DFT results

Q: What does GGA-PBEsol give for Pb3Zn4S7 (Cm)?
A: The hole mass (harmonic mean over directions) is 1.050 m_e.

Q: What does mBEEF give for HgAg2GeS4 (Pmn2_1) (in the Ag2HgGeSe4 lattice)?
A: The median energy of the optical transitions is 4.359 eV.

Q: What does GGA-PBEsol give for Zr3TiC2Pb2 (P3m1)?
A: The bulk modulus is 126 GPa.

Q: What does HSE06 hybrid DFT give for In3AgAs2S2 (P-4m2)?
A: The theoretical band gap is 0.74 eV.